Calculated properties

Compound  Case  Functional  Remark  Result
CH2NH(a) → CH2(a) + NH(a) on the cobalt (0001) surface  -  RPBE//rev-vdW-DF2  -  activation energy from the adsorbed reactant 0.92 eV; apparent activation energy relative to the gas-phase reactant 0.36 eV
the reaction C2H6* → C2H5* + H* on Si-terminated NiSi2(111)  -  r²SCAN+rVV10//rev-vdW-DF2  the same calculation in rev-vdW-DF2 missed its lab check  activation energy from the adsorbed reactant 1.48 eV; apparent activation energy relative to the gas-phase reactant 1.27 eV
the reaction CH3CO* → CH3C* + O* on W(110)  -  r²SCAN+rVV10//rev-vdW-DF2  the same calculation in rev-vdW-DF2 missed its lab check  activation energy from the adsorbed reactant 0.16 eV
bond cleavage in MoOCl* yielding MoCl* and O* on the Mo/N-terminated (001) facet of β-phase Mo2N  -  RPBE//rev-vdW-DF2  -  activation energy from the adsorbed reactant 1.76 eV
the reaction RuH2* → RuH* + H* on Ru(0001)  -  RPBE//rev-vdW-DF2  -  activation energy from the adsorbed reactant 0.11 eV
on-surface decomposition Al(N(CH3)2)* → Al* + N(CH3)2* over Al/Sc-terminated Al3Sc(111)  -  rev-vdW-DF2  this method missed its lab check  activation energy from the adsorbed reactant 0.49 eV
TiSi2(131) surface step SiClF2(ad) → SiClF(ad) + F(ad) (Strukturbericht C54, Si/Ti-terminated, cell edges a < b < c)  -  r²SCAN+rVV10//rev-vdW-DF2  the same calculation in rev-vdW-DF2 missed its lab check  activation energy from the adsorbed reactant 0.53 eV
CHNH(a) → CH(a) + NH(a), CoSi2(110), Co/Si termination  -  RPBE//rev-vdW-DF2  -  activation energy from the adsorbed reactant 1.14 eV
the reaction SiCl3OC(CH3)(CHC(CH3)(O))* → acac* + SiCl3* on Ni/Si-terminated NiSi(111)  acac: acetylacetonate  r²SCAN+rVV10//rev-vdW-DF2  the same calculation in rev-vdW-DF2 missed its lab check; a lower, chelated state may have been missed; only an estimate, as no saddle converged  activation energy from the adsorbed reactant 1.22 eV
AlHCl* → AlH* + Cl* on Mo(110)  -  r²SCAN+rVV10//rev-vdW-DF2  the same calculation in rev-vdW-DF2 missed its lab check; further bonds break past the saddle  activation energy from the adsorbed reactant 0.42 eV
the reaction CH3C(C)CCH3* → CH3C(C)CCH2* + H* on Ru/Si-terminated CsCl-type RuSi(110)  -  optB88-vdW//rev-vdW-DF2  the same calculation in rev-vdW-DF2 missed its lab check  activation energy from the adsorbed reactant 0.87 eV
reaction Ir(CH2CHCHCH2)(Cp)* → Ir(CH2CHCCH2)(Cp)* + H* on Ir(211)  -  optB88-vdW//rev-vdW-DF2  the same calculation in rev-vdW-DF2 missed its lab check; the barrier may be far too high, as the path may not begin at the reactant's lowest pose  activation energy from the adsorbed reactant 0.52 eV; apparent activation energy relative to the gas-phase reactant -3.77 eV
*AlF2 → *AlF + *F on the Al/Co-terminated CoAl(110) facet  -  RPBE//rev-vdW-DF2  -  activation energy from the adsorbed reactant 0.69 eV
reaction Al(CH3CH(CH2)CH3)2(EtCp)* → Al(CH3CH(CH2)CH3)(EtCp)* + CH3CH(CH2)CH3* on Al-terminated RuAl(100)  -  r²SCAN+rVV10//rev-vdW-DF2  the same calculation in rev-vdW-DF2 missed its lab check  activation energy from the adsorbed reactant 0.41 eV; apparent activation energy relative to the gas-phase reactant -1.46 eV
decomposition CH3CH2NHCH3* → CH3CHNHCH3* + H* over Ni-terminated δ-Ni2Si(100), indexed with b < a < c  -  r²SCAN+rVV10//rev-vdW-DF2  the same calculation in rev-vdW-DF2 missed its lab check  activation energy from the adsorbed reactant 1.12 eV; apparent activation energy relative to the gas-phase reactant -0.65 eV
reaction cyclo[CCHCHCHCHCH]* → cyclo[CCCHCHCHCH]* + H* on Mo/Si-terminated tetragonal MoSi2(110)  -  RPBE//rev-vdW-DF2  -  activation energy from the adsorbed reactant 0.26 eV
the reaction Al(C2H5)3I* → Al(C2H5)3* + I* on Al-terminated Al3Ti(110)  -  RPBE//rev-vdW-DF2  only an estimate, as no saddle converged; a reactant or product has no intact minimum  activation energy from the adsorbed reactant 0.28 eV
the reaction ZnF2* → ZnF* + F* on Rh(111)  -  optB88-vdW//rev-vdW-DF2  the same calculation in rev-vdW-DF2 missed its lab check  activation energy from the adsorbed reactant 0.15 eV; apparent activation energy relative to the gas-phase reactant -1.21 eV
CHOH* -> HCO* + H* on PtSi(011) with Si termination, in the b < a < c setting  -  r²SCAN+rVV10//rev-vdW-DF2  the same calculation in rev-vdW-DF2 missed its lab check  activation energy from the adsorbed reactant 0.46 eV
C2H4_ads → CH2CH_ads + H_ads on aluminum-terminated theta-phase CuAl2(001)  -  r²SCAN+rVV10//rev-vdW-DF2  the same calculation in rev-vdW-DF2 missed its lab check  activation energy from the adsorbed reactant 1.56 eV; apparent activation energy relative to the gas-phase reactant 0.13 eV
CH2C(ads) → CH2(ads) + C(ads) on Si-terminated Mo3Si(110)  -  RPBE//rev-vdW-DF2  -  activation energy from the adsorbed reactant 1.85 eV
reaction Ti(C6H6)* → Ti* + C6H6* on Al-terminated γ-TiAl(110)  -  rev-vdW-DF2  this method missed its lab check  activation energy from the adsorbed reactant 2.39 eV
CCCHCHCC* dissociation into CCHCHCC* and C* on the Al/Ni-terminated NiAl(110) surface  -  RPBE//rev-vdW-DF2  -  activation energy from the adsorbed reactant 1.89 eV
H atom transfer from adsorbed H2O to the Si-terminated Mo5Si3(110) surface, leaving OH*  -  rev-vdW-DF2  this method missed its lab check  activation energy from the adsorbed reactant 0.57 eV; apparent activation energy relative to the gas-phase reactant 0.11 eV